Simulation summary

Within HSE06, a gold interstitial in corundum (alumina) is found to have a nearest-neighbour Au–O distance, charge state -1 of 2.24 angstrom.

Within r2SCAN + Landauer transport, the fcc-Cu(111)/hcp-Ru(0001) heterointerface (mean of 3 small samples, listed from the bottom up, matched at 13:12 surface cells, strained by up to 1.4%, each crystal's close-packed rows turned from the last one's by 16°, with about 25% of the atoms exchanged at random between the two interfacial planes) (remark: this method missed its lab check on sharp joins of pure metals; the mixing is imposed, and needn't be stable) is found to have an area-specific resistance of 0.903 fΩ m².

Within r2SCAN, an O atom (bonded to 4 In; 3.15 Å from the defect) at an O vacancy holding one H (charge -1; as H on metal; the missing O was bonded to 4 In; nearest metals In at 1.8 Å, In at 2.0 Å, In at 2.6 Å, In at 2.8 Å and In at 3.4 Å) in amorphous indium gallium zinc oxide with an atomic ratio of In:Ga:Zn = 4:1:1 (remark: not checked against measurements; a learned potential made the glass; it may ionize in a larger cell; metals trap two of the electrons, and in HSE06 such forms are almost never as stable as charge +1; without the cell's charged background, about 0.2 eV higher per unit of positive charge; with the core hole its sign may differ) is found to have an initial-state O 1s core-level binding energy shift relative to the O average in the defect-free film of -0.24 eV and an initial-state O 1s core-level shift (CLS) from the same atom's binding energy in the pristine structure of -0.03 eV.

Within ωB97M-V//ωB97X-D3(BJ), the gas-phase dissociation C2H5I⁻ (in loosely held pieces) → C2H5 + I⁻ (parent molecule: iodoethane) (remark: not checked against measurements) is found to have a fragmentation energy at 0 K of 0.16 eV.